First-principles data

When a surface Ru atom (bonded to 6 Al and 4 Ru, and to Zn of the adsorbate; level with the adsorbate-free surface's top heavy atom; one of 2 alike) beside reacted ZnMe2 (split into CH3Zn (on Ru) and CH3 (on Al and Ru)) on bare RuAl(110) surface (coverage = 1.00/nm2) is calculated with r2SCAN+rVV10 (remark: other products may be lower), the smallest bond length d(Ru–Al) is 2.56 Å, the longest Ru-Al bond distance is 2.60 Å, the shortest Ru–Ru bond length is 2.90 Å, the max. Ru-Ru bond distance is 3.10 Å and the Ru–Zn(ads) bond length is 2.54 Å.